Computed values

When fcc Cu Σ9 (221)[1-10] symmetrical tilt grain boundary with Pb impurity (area per solute atom of 0.77 nm²) is calculated with RPBE (remark: the same calculation in r2SCAN missed its lab check), the segregation energy from a substitutional site in bulk Cu (negative if bound) (most stable site) is -0.48 eV.